DFT results

| Crystal | Symmetry | Case | Method | Calculated lowest direct bandgap [eV] |
|---|---|---|---|---|
| tetragonal In2Ba3O6 | I4/mmm, no. 139 | -0.8% isotropic strain within the (100) plane | GGA-PBEsol | 1.422 |
| HfSiO4 | I41md | - | HSE06@PBE | 5.289 |